{"compound": "the gas-phase dissociative electron attachment e⁻ + AlCl(OSiH3) → Al(OSiH3) + Cl⁻", "method": "B2GP-PLYP-D3(BJ)//ωB97X-D3(BJ)", "remark": "not checked against measurements", "thermochemical threshold energy at 0 K [eV]": -0.55}
{"compound": "h-BN", "space_group": "P63/mmc", "system": "vacancy of N next to interstitial H, at the measured lattice, charge -1, spin 1/2, about Cs symmetry, nucleus: B with 3 N at 1.42 to 1.46 Å, 2.62 Å from the atom with the most spin, mean of 2 alike", "method": "PBEsol on HSE06 geometries", "isotropic ¹¹B hyperfine coupling a [MHz]": 1.30, "axial ¹¹B hyperfine coupling b (A∥ = a + 2b) [MHz]": 1.35, "quadrupole coupling eQVzz/h of ¹¹B [MHz]": 3.32, "net spin on the atom (in its Voronoi cell) [electrons]": 0.021}
{"compound": "dissociation step [Ga(C2O4)(H2O)4]⁺ = [Ga(C2O4)(OH)(H2O)3] + H⁺ (aqueous)", "system": "ligand, in any protonation state: oxalate", "method": "LC-ωPBE-D3(BJ)/SMD//B3LYP-D4 with no outer waters and a literature proton hydration energy", "remark": "the same calculation in ωB97M-V/SMD missed its lab check; the method's mean absolute error on like measurements is 4.1 log units", "pKa at 25 °C": 0.9}
{"compound": "gaseous Ir(CO)(PH3)", "system": "name: carbonyl(phosphine)iridium", "method": "CCSD(T)//ωB97X-D3(BJ)", "remark": "not checked against measurements", "vertical ionization energy [eV]": 7.85, "anion vertical detachment energy [eV]": 2.08}
{"compound": "gaseous Ga(allyl)", "method": "PBE0-D3(BJ)", "dipole moment [D]": 0.30, "HOMO energy [eV]": -6.05, "calculated HOMO-LUMO gap [eV]": 4.65, "zero-point energy [kJ/mol]": 179.6, "standard entropy at 298 K [J/(mol K)]": 307, "harmonic wavenumber of the strongest infrared band [cm-1]": 844}
{"compound": "Pca2_1 Hf0.5Zr0.5O2 (100) slab in vacuum (6 cation layers)", "system": "polar axis c, Hf and Zr in alternate planes, with 2 H2O taken up on each face per 26 Å² cell", "method": "LDA on r2SCAN+rVV10 geometries", "remark": "not checked against measurements; sensitive to the arrangement of H", "vacuum level at the polarization's positive face minus that at its negative face [eV]": 0.19}
{"compound": "gaseous MoF(OH)", "system": "name: fluoro(hydroxo)molybdenum", "method": "binary-encounter-Bethe (BEB) theory on Hartree-Fock orbitals with an ωB97M-V threshold", "remark": "not checked against measurements; Hartree-Fock's electronic state may differ from DFT's", "total electron-impact ionization cross section at 70 eV [Å²]": 7.25, "total electron-impact ionization cross section at 100 eV [Å²]": 7.39, "total electron-impact ionization cross section at 200 eV [Å²]": 6.34, "total electron-impact ionization cross section at 500 eV [Å²]": 3.99, "total electron-impact ionization cross section at 1000 eV [Å²]": 2.49}
{"compound": "Ga2O3(010) (β phase, bare surface)", "system": "reaction Ga* + NbCl5(g) → [1 Nb in Ga's place, with 2 Cl adsorbed]* + GaCl3(g) at a top Ga atom (originally bonded to 3 O), 1.37 nm² cell", "method": "HSE06-D3(BJ)//r2SCAN+rVV10", "remark": "not checked against measurements; the surface is metastable, as it has a lower form", "reaction energy of the conversion [eV]": -4.80}